Calculated properties

crystal & space group & theory & result \\
\hline
B5PAs3Sb & R3m & PBEsol & c13 41.38 GPa; c33 332.7 GPa; c44 109.0 GPa; Poisson's ratio (Hill) 0.157; empirical-model Hv 18.16 GPa; longitudinal acoustic velocity (polycrystalline average) 7.596 km/s \\
LiAgCl2 & I-42d & PBEsol & c13 27.15 GPa; c33 31.74 GPa; c44 5.85 GPa; Poisson's ratio (Hill) 0.426; longitudinal acoustic velocity (polycrystalline average) 3.221 km/s; transverse elastic wave velocity in the polycrystal 1.158 km/s \\
ScPdCu & I4mm & PBEsol & c13 100.5 GPa; c33 213.2 GPa; c44 53.28 GPa; orientationally averaged unscreened plasma frequency 4.586 eV; in-plane Drude plasma frequency 4.658 eV; intraband plasma energy for polarisation parallel to the c axis 4.439 eV \\
Ir3Au & R-3m & r²SCAN & c13 180.4 GPa; c33 446.1 GPa; c44 79.86 GPa; Poisson's ratio (Hill) 0.317; longitudinal acoustic velocity (polycrystalline average) 4.620 km/s; transverse elastic wave velocity in the polycrystal 2.391 km/s \\